Q: What does DFT-PBEsol give for the Pb impurity on the (100) surface of copper (Cu) (No. 225) (unreconstructed, with the step along [011], on the vicinal (9 -1 1) surface with terraces 11.4 Å wide, one Pb per 7.6 Å of step, with Pb in place of a top-layer Cu atom in the terrace's middle)?
A: The perpendicular distance d_⊥ above the bulk-terminated terrace is 0.81 Å and the minimum Pb-Cu distance is 2.70 Å.